PBE run on PdPtF8 in C2, +0.5% uniaxial strain along [100] finished: largest Pt–ligand distance in the first coordination shell = 2.041 Å, mean transverse normal strain = -0.195 %
PBEsol run on PtPdSi2 in P21/m, -1% uniaxial strain along [010] finished: largest Pt–ligand distance in the first coordination shell = 2.916 Å, mean transverse normal strain = 0.395 %